AgAuCu2Dy4Se6Sr4Te6 in No. 6, temperature: 100 by Boltzmann equation in r2SCAN+rVV10 → mean lattice thermal conductivity at 100 K by the Boltzmann equation in r2SCAN 1.83 W/(m K), lattice thermal conductivity in its worst direction at 100 K by the Boltzmann equation in r2SCAN 1.37 W/(m K), ratio of the best direction's lattice thermal conductivity to the worst's at 100 K by the Boltzmann equation in r2SCAN 1.86, mean width of the phonons, as a share of their frequency, at 100 K by the Boltzmann equation in r2SCAN 1.26 %, share of the lattice thermal conductivity that is tunnelling between modes at 100 K by the Boltzmann equation in r2SCAN 6.70 %